First-principles data

Compound  Symmetry  Method  Result
monoclinic TlNaS3  Cm  r2SCAN with spin–orbit coupling  spin-splitting energy ΔE (VB) 13 meV; spin-splitting parameter α of the valence band 0.10 eV Å; conduction-electron spin splitting 230 meV
monoclinic YNa2IO6  P2_1/c  r2SCAN with spin–orbit coupling  spin-splitting energy ΔE (VB) 0.00 meV; spin-splitting parameter α of the valence band 0.00 eV Å; conduction-electron spin splitting 0.00 meV; k-linear conduction-band spin-splitting coefficient 0.00 eV Å
Ca2SiO4  P21/m  r2SCAN with spin–orbit coupling  spin-splitting energy ΔE (VB) 0.00 meV; spin-splitting parameter α of the valence band 0.00 eV Å; conduction-electron spin splitting 0.00 meV; k-linear conduction-band spin-splitting coefficient 0.00 eV Å
C7H7NO6Sr  P-1  r2SCAN with spin–orbit coupling  spin-splitting energy ΔE (VB) 0.00 meV; spin-splitting parameter α of the valence band 0.00 eV Å; conduction-electron spin splitting 0.00 meV; k-linear conduction-band spin-splitting coefficient 0.00 eV Å
rhombohedral PbRbCl3  R-3  r2SCAN with spin–orbit coupling  spin-splitting energy ΔE (VB) 0.00 meV; spin-splitting parameter α of the valence band 0.00 eV Å; conduction-electron spin splitting 0.00 meV; k-linear conduction-band spin-splitting coefficient 0.00 eV Å
trigonal SrCaS2O8  P-3m1  r2SCAN with spin–orbit coupling  spin-splitting energy ΔE (VB) 0.00 meV; spin-splitting parameter α of the valence band 0.00 eV Å; conduction-electron spin splitting 0.00 meV; k-linear conduction-band spin-splitting coefficient 0.00 eV Å
GeB3  Imma  r2SCAN with spin–orbit coupling  spin-splitting energy ΔE (VB) 0.00 meV; spin-splitting parameter α of the valence band 0.00 eV Å; conduction-electron spin splitting 0.00 meV; k-linear conduction-band spin-splitting coefficient 0.00 eV Å
monoclinic ScNbP2O12S  Cc  r2SCAN with spin–orbit coupling  spin-splitting energy ΔE (VB) 0.00 meV; conduction-electron spin splitting 0.00 meV
triclinic C5H11Cl2NO2PtS  P1  r2SCAN with spin–orbit coupling  spin-splitting energy ΔE (VB) 21 meV; spin-splitting parameter α of the valence band 0.15 eV Å; conduction-electron spin splitting 0.00 meV
monoclinic CeClF3  C2/m  r2SCAN with spin–orbit coupling  spin-splitting energy ΔE (VB) 0.00 meV; spin-splitting parameter α of the valence band 0.00 eV Å; conduction-electron spin splitting 0.00 meV; k-linear conduction-band spin-splitting coefficient 0.00 eV Å
orthorhombic C9H8N2O7  Fdd2  r2SCAN with spin–orbit coupling  spin-splitting energy ΔE (VB) 0.00 meV; conduction-electron spin splitting 0.00 meV
rhombohedral In2ZnS4  R3m  r2SCAN with spin–orbit coupling  spin-splitting energy ΔE (VB) 0.00 meV; conduction-electron spin splitting 0.00 meV
monoclinic Ir2TiZrSb2  Pm  r2SCAN with spin–orbit coupling  spin-splitting energy ΔE (VB) 0.00 meV; conduction-electron spin splitting 0.00 meV
monoclinic AgCuNa4As2  C2/m  r2SCAN with spin–orbit coupling  spin-splitting energy ΔE (VB) 0.00 meV; spin-splitting parameter α of the valence band 0.00 eV Å; conduction-electron spin splitting 0.00 meV; k-linear conduction-band spin-splitting coefficient 0.00 eV Å
monoclinic In4HgI2Br2  C2/m  r2SCAN with spin–orbit coupling  spin-splitting energy ΔE (VB) 0.00 meV; spin-splitting parameter α of the valence band 0.00 eV Å; conduction-electron spin splitting 0.00 meV; k-linear conduction-band spin-splitting coefficient 0.00 eV Å
rhombohedral MoBr6  R-3  r2SCAN with spin–orbit coupling  spin-splitting energy ΔE (VB) 0.00 meV; spin-splitting parameter α of the valence band 0.00 eV Å; conduction-electron spin splitting 0.00 meV; k-linear conduction-band spin-splitting coefficient 0.00 eV Å